Computed values

Formula	Space group	Functional	Average electron effective mass [m₀]
rhombohedral Ag3Cs3Sb2	R-3m, No. 166	r²SCAN+rVV10	0.41
Ba2LaAg5O6	C2/m	r²SCAN	0.89
monoclinic Ti3Mn5O16	Cm, No. 8	r²SCAN+U	3.00
triclinic BAsO3	P-1, No. 2	r²SCAN+rVV10	1.60
C12H9Br3N2Zn	P-1	r²SCAN+rVV10	5.20
orthorhombic K2H5B	Imm2, No. 44	r²SCAN	0.96
monoclinic ordered KBa0.5Ca0.5Cl3	P2_1/c, No. 14	r²SCAN+rVV10	0.45
monoclinic RhK2Rb2O4	C2/m, No. 12	r²SCAN	13.00